Calculated properties

Al2Ga3N3P2 (R3m)
functional: HISS
DOS near EF (about ±0.2 eV): 0.014 states/eV per atom